clean Ge(001)-(2×1), reaction H2Se(g) → SeH* + H* (dissociative adsorption) at neighbouring atoms of two dimers in one row (bare Ge and bare Ge), surface cell area 2.56 nm² by rev-vdW-DF2//r²SCAN+rVV10 (remark: r2SCAN+rVV10 missed its lab check on barriers) → activation barrier relative to the adsorbed state 0.10 eV, apparent activation energy (TS relative to the separated reactants) -0.64 eV, reverse reaction barrier 0.75 eV
β-Si3N4(0001) surface with 6.0 NH2/nm² and 6.0 NH/nm², reaction N-H* + Ti(OEt)4 → N-Ti(OEt)3* + EtOH (first ligand exchange), 1.50 nm² surface cell by r²SCAN+rVV10 (remark: this method missed its lab check on barriers) → energy barrier relative to the adsorbed reactants 0.67 eV, ΔE‡ relative to separated reactants -0.45 eV, reverse barrier from the adsorbed products 0.15 eV, largest energy rise from any state to any later state along the reaction coordinate, including product desorption 1.20 eV